First-principles data

CuNbTe2 (space group P21/m) was studied in r2SCAN, where its crystallographic density Dx equals 7.53 g/cm^3, its energy above the lowest-energy combination of other phases equals 24 meV atom⁻¹, its cohesion energy equals 4.12 eV per atom and its Fermi-level density of states equals 0.34 per eV per atom. Co4Ga3Ge (space group R3) was studied in r2SCAN, where its crystallographic density Dx equals 8.82 g/cm^3, its energy above the lowest-energy combination of other phases equals 50 meV atom⁻¹, its cohesion energy equals 4.03 eV per atom and its Fermi-level density of states equals 0.77 per eV per atom. SrCoRuO5 (space group C2/c) was studied in r2SCAN, where its crystallographic density Dx equals 5.30 g/cm^3, its energy above the lowest-energy combination of other phases equals 41 meV atom⁻¹ and its cohesion energy equals 5.12 eV per atom. Within optB86b-vdW, Ta8Ir (space group I4/mmm) is found to have a crystallographic density Dx of 17.44 g/cm^3, an energy above the lowest-energy combination of other phases of 13 meV atom⁻¹ and a Fermi-level density of states of 0.85 per eV per atom. CaAg2S2 (space group P-3m1) was studied in r2SCAN, where its crystallographic density Dx equals 5.13 g/cm^3, its energy above the lowest-energy combination of other phases equals 21 meV atom⁻¹ and its cohesion energy equals 3.78 eV per atom. CaV2(PO4)2F2 (space group C2) was studied in r2SCAN+U, where its crystallographic density Dx equals 3.37 g/cm^3 and its energy above the lowest-energy combination of other phases equals 25 meV atom⁻¹. Within r2SCAN+rVV10, Rh2InAs (space group P21/c) is found to have a crystallographic density Dx of 9.79 g/cm^3, an energy above the lowest-energy combination of other phases of 1 meV atom⁻¹, a cohesion energy of 4.88 eV per atom and a Fermi-level density of states of 0.41 per eV per atom. Within r2SCAN, AgRhTe4 (space group P21/c) is found to have a crystallographic density Dx of 7.80 g/cm^3, an energy above the lowest-energy combination of other phases of 6 meV atom⁻¹, a cohesion energy of 3.16 eV per atom and a Fermi-level density of states of 0.34 per eV per atom.